Na2Ge2BiSbTe6 (Cm) was studied in PET-MAD-S 1.6 (machine-learned potential), where its ΔEf equals -0.41 eV atom⁻¹.
the NbAu2(10-10) surface (P6/mmm) (4.0 Å thick film) was studied in r²SCAN, where its average DOS within approximately ±0.2 eV of the Fermi level equals 1.281 states/eV per atom.
Within PBEsol, a neutral yttrium-on-palladium antisite (next to 3 Tl and 6 Y) in YPdTl (P31m) (supercell of 27 atoms) is found to have an average DOS within approximately ±0.4 eV of the Fermi level of 0.601 states/eV per atom.
A neutral zirconium-on-magnesium antisite in Mg4Zr5 (I4/mmm) (supercell of 27 atoms) was studied in r²SCAN, where its average DOS within approximately ±0.4 eV of the Fermi level equals 0.968 states/eV per atom.